DFT results

tetragonal ZnBeTe2 (112) surface (P-4m2) / the study of adsorption in HSE06+D4 (starting from r2SCAN+rVV10's structures) / ΔE_ads(CO) at the HSE06-D4 level: -0.88 eV
tetragonal Li2ZnSe2 (P4_2/nmc) / r2SCAN+rVV10 / magnetization M: 0.00 μ_B/atom
monoclinic K2(SH)(SeH) (Pm) / r2SCAN+rVV10 / E_form: -0.87 eV per atom
RbZr2S4 (P21/m) / r2SCAN / average volume per atom: 27.1 Å^3/atom